{"compound": "B2NAs", "space_group": "C2/m", "method": "rev-vdW-DF2", "mean bond length between the As site and its 3 nearest neighbours [Å]": 2.157}
{"compound": "TiSiO4", "space_group": "R-3m", "method": "DFT (PBEsol)", "effective mass of electrons [mₑ]": 3.07}
{"compound": "TiZr2Pb3O9", "space_group": "Amm2", "system": "under biaxial strain of -4.5% in the (100) plane", "method": "r2SCAN+rVV10", "V/N [Å^3/atom]": 13.0}
{"compound": "NiCoFe2", "space_group": "P4/mmm", "method": "PET-OMat-S (machine-learned potential)", "remark": "doubtful: it relaxed to a cell whose proportions differ from the given one's by over 8%", "elastic stiffness c44 [GPa]": 117.7, "polycrystalline Poisson's ratio ν (Hill average)": 0.333, "polycrystalline longitudinal elastic wave velocity vl [km/s]": 5.484, "transverse acoustic velocity vT in polycrystalline form [km/s]": 2.745, "θD^el [K]": 407.6}
{"compound": "RuZrSr3O7", "space_group": "I4mm", "method": "r2SCAN+D3(BJ)", "E_form [eV atom⁻¹]": -2.87}
{"compound": "orthorhombic Mo2C", "system": "under biaxial strain of +1% in the (001) plane", "method": "DFT (PBEsol)", "D(E) averaged from about 0.4 eV below to about 0.4 eV above EF [states/eV per atom]": 0.565}
{"compound": "Pd5Pt5Ba2", "space_group": "Cmmm", "system": "under biaxial strain of -0.75% in the (001) plane", "method": "PET-OMat-S (machine-learned potential)", "V/N [Å^3/atom]": 19.5}
{"compound": "TiGeO4", "space_group": "P-4m2", "method": "DFT (PBE)", "E_form [eV atom⁻¹]": -2.13}